DFT results

S6 Sn1 Ti1 Zr1, Sb dopant on a S site (site 1 of 2) in a sheet, substitution level 1/24 | r²SCAN+rVV10 (remark: doubtful) | E$_{vac}$ − E$_{F}$ 5.69 eV